Calculated properties

Compound	Symmetry	Theory	Remark	V/N [A^3/atom]
Co4WTi	Pmma	DFT-r2SCAN	doubtful	12